A Ba-for-Sr substitution in SrIrIn2 (space group Cmcm) (1 in 8) was studied in DFT (PBEsol), where its substitutional energy equals 0.2 eV.

Within MACE-MPA-0 (machine-learned potential), a Ta-for-vanadium substitution in VRh3 (space group Pm-3m) (1 in 8) is found to have a substitutional energy of -0.7 eV.

A Cl-for-S substitution in Ti5S4 (space group I4/m) (1 in 12) was studied in DFT (PBEsol), where its substitutional energy equals 1.1 eV.

Within MS-PBEl, Lu substituting for Mn in MnFe2Si (space group Fm-3m) (1 in 8) (remark: doubtful: it includes the strain energy of another functional's geometry) is found to have a substitutional energy of 0.3 eV.

Within DFT-LDA, Pb substituting for Sb in CuSbSnS4 (space group Imma) (1 in 4) (remark: doubtful: it includes the strain energy of another functional's geometry) is found to have a substitutional energy of -0.1 eV.

Within DFT (PBEsol), a Hf-for-Mo substitution in β-molybdenum digermanide (space group I4/mmm) (1 in 16) is found to have a substitutional energy of -0.1 eV.

A Bi-for-Si substitution in Mg2GeSiN4 (space group Pmn21) (1 in 4) was studied in r2SCAN meta-GGA, where its substitutional energy equals 6.6 eV.

Within HSE06 hybrid DFT, a Sb-for-P substitution in BaInP (space group Pnma) (1 in 8) (remark: doubtful: it includes the strain energy of another functional's geometry) is found to have a substitutional energy of 0.3 eV.

Sb substituting for Si in ScCu2Si (space group Cmcm) (1 in 8) was studied in r2SCAN meta-GGA, where its substitutional energy equals 0.4 eV.

Within DFT (PBEsol), a Cu-for-Ni substitution in L12 Ni3Fe (space group Pm-3m) (1 in 24) is found to have a substitutional energy of 0.4 eV.

Within r2SCAN+D4, Te substituting for As (next to 3 Ga and 1 In) in InGa2PAs2 (space group Cm) (1 in 12) (remark: doubtful) is found to have a substitutional energy of 1.1 eV.

A P-for-S substitution (site 4 of 6) in cadmium sulfide (space group Cm) (1 in 24) was studied in r2SCAN meta-GGA, where its substitutional energy equals 2.6 eV.

A Pb-for-Ge substitution (site 1 of 3) in RhGe4 (space group P3121) (1 in 24) was studied in MACE-MPA-0 (machine-learned potential), where its substitutional energy equals 0.7 eV.

Within r2SCAN meta-GGA, In substituting for Mg in Mg2Ga (space group P63/mmc) (1 in 36) (remark: doubtful) is found to have a substitutional energy of -0.2 eV.

Within DFT-LDA, a Sn-for-Al substitution (site 1 of 2) in Ga3Al4P7 (space group Imm2) (1 in 8) (remark: doubtful: it includes the strain energy of another functional's geometry) is found to have a substitutional energy of 2.0 eV.

An Ir-for-Co substitution (next to 2 Ag, 8 Co and 2 Cu) in Co6AgCu (space group C2/m) (1 in 24) was studied in r2SCAN meta-GGA (remark: doubtful: it includes the strain energy of another functional's geometry), where its substitutional energy equals 0.0 eV.